Computed values

Hf/Ta(110) (single adatom); transition-state theory on PBEsol with r²SCAN+rVV10's prefactor (remark: the same calculation in r2SCAN+rVV10 missed its lab check on barriers); rate per path of hopping in the easiest direction (25 °C) 950000 s⁻¹; rate per path of hopping in the easiest direction (100 °C) 1.7e+07 s⁻¹; rate per path of hopping in the easiest direction (250 °C) 4.6e+08 s⁻¹; rate per path of hopping in the easiest direction (400 °C) 2.8e+09 s⁻¹
interstitial H in the Σ9 (221)[1-10] symmetric tilt GB of CsCl-structure NiAl, one solute atom per 0.74 nm²; RPBE (remark: not checked against measurements); segregation energy from an interstitial site in bulk NiAl (negative if bound) (most stable site) -0.52 eV
amorphous InGaZnO4 (cooled at 3 K/ps), O atom (bonded to 1 In, 2 Ga and 1 Zn; 3.58 Å from the defect) at an O vacancy (charge 0; the missing O was bonded to 2 Ga and 1 Zn; nearest metals Zn at 1.4 Å, Ga at 1.6 Å, Ga at 2.6 Å, Ga at 3.2 Å and Zn at 3.5 Å); HSE06 on r²SCAN geometries (remark: such values missed their lab check; a learned potential made the glass); quadrupole coupling C_Q of ¹⁷O 3.86 MHz
RuAl (space group Pm-3m), free-standing 0.58 nm diameter [100] nanowire, 6 atoms per repeat, as Al3Ru3; RPBE on rescaled r²SCAN geometries (remark: not checked against measurements); excess energy over the bulk crystal (0 K) 1.396 eV/atom; excess energy per nominal surface area (0 K) 2.40 J/m²
L21 AlCu2Hf, r2SCAN structure; r²SCAN with spin–orbit coupling; ballistic conductance per area (across the (001) plane) 0.589 ×10¹⁵ S/m²; ballistic conductance per area (across the (110) plane) 0.629 ×10¹⁵ S/m²; ballistic conductance per area (across the (111) plane) 0.673 ×10¹⁵ S/m²
perovskite SrTiO3 with 2 Sr replaced by Ca in a supercell of 8 formula units, one quasi-random cell, stress-free, space group Pmm2; DFT-PBEsol (remark: not checked against measurements); lowest zone-center optical phonon (40-atom cell, no LO-TO splitting) 51 cm-1; highest zone-center optical phonon (40-atom cell, no LO-TO splitting) 815 cm-1
ligand substitution [Ga(H2O)6]³⁺ + C5H7O2⁻ → [Ga(C5H7O2)(H2O)4]²⁺ + 2 H2O in water, ligand, in any protonation state: acetylacetonate; PBE0-D3(BJ)/SMD//B3LYP-D4 with no outer waters (remark: the same calculation in ωB97M-V/SMD missed its lab check; the method's mean absolute error on like measurements is 8.8 log units); log10 of the binding constant at 25 °C 24.5
CaF2 (space group Fm-3m, #225), decohesion between adjacent (110) planes, fluorite-type structure, cut between atomic planes 1.92 Å apart, with Ca and F outermost on both sides; DFT-r2SCAN (remark: on a k-mesh that may miss the band edges); computed band gap (at a rigid opening of 1.05 Å) 6.79 eV; computed band gap (at a rigid opening of 1.4 Å) 6.34 eV; computed band gap (at a rigid opening of 1.9 Å) 5.90 eV; computed band gap (at a rigid opening of 2.6 Å) 5.56 eV; computed band gap (at a rigid opening of 3.6 Å) 5.48 eV
F-43m GaAs host with carbon incorporated at 3.12% of the arsenic lattice positions (6.9×10²⁰ cm⁻³), periodic array of neutral dopants, at the undoped r2SCAN lattice, no spin-orbit coupling; HSE06 on r²SCAN geometries (remark: not checked against measurements); Fermi level below the valence band edge (undoped host with as many holes in jellium) 0.232 eV
ZrCl4 adsorbed on α-cristobalite SiO2(101) with 2.4 OSiMe3 and 2.4 OH per nm², coverage 0.61 per nm², intact; r²SCAN+rVV10 (remark: distant slab atoms move, so it may depend on the cell's size; one of several forms of this termination); shortest bond from adsorbate Zr to surface O 2.31 Å; shortest hydrogen bond (O-H···Cl, from the surface's H to the acceptor) 2.35 Å; largest change in Zr-Cl bond length on adsorption 0.098 Å
single gas-phase pair of neutral K and Y atoms, lowest electronic state found, head-on collision, by centre-of-mass energy; scalar-relativistic ωB97M-V (remark: not checked against measurements); distance of closest approach (at 1 eV) 2.508 Å; distance of closest approach (at 3 eV) 2.134 Å; distance of closest approach (at 10 eV) 1.763 Å; distance of closest approach (at 30 eV) 1.431 Å; distance of closest approach (at 100 eV) 1.089 Å; distance of closest approach (at 300 eV) 0.816 Å
gas-phase reaction Zr(SiMe3)(OMe)3 → Zr(OMe)3 + SiMe3; ωB97M-V//PBE0-D3(BJ) (remark: not checked against measurements); bond dissociation enthalpy at 298 K 246.6 kJ/mol; Gibbs energy of reaction at 298 K and 1 bar 196 kJ/mol; Gibbs energy of reaction at 500 K and 1 bar 159 kJ/mol; Gibbs energy of reaction at 700 K and 1 bar 122 kJ/mol